Formula  Space group  Case  Theory  Change in volume [%]
K4CdAs2  R-3m  at 6 GPa  DFT-r2SCAN  -20.23
rhombohedral elemental selenium  R-3  at 8 GPa  HSE06+D3  -28.44